Computed values

We ran r2SCAN meta-GGA on Heusler Au₂ZrIn in Fm3̄m and found that its compression modulus is 139 GPa.
When monoclinic CsInSb₂ in C2/m is calculated with r²SCAN+rVV10, the compression modulus is 21 GPa.